Calculated properties

We ran DFT (r2SCAN) on an In atom (bonded to 5 O; to 6 O without the defect; 2.55 Å from the defect) at an O vacancy (charge 0; the missing O was bonded to 2 In and 1 Ga; nearest metals Ga at 1.6 Å, In at 1.7 Å, In at 2.5 Å, In at 3.5 Å and In at 3.5 Å) in amorphous InGaZnO4 (cooled at 270 K/ps) (remark: not checked against measurements; a learned potential made the glass; with the core hole its sign may differ) and found that its In 1s binding energy shift in the initial-state approximation, relative to the In mean in the pristine film is 0.14 eV and its change in the atom's initial-state In 1s binding energy on introducing the defect is 0.37 eV.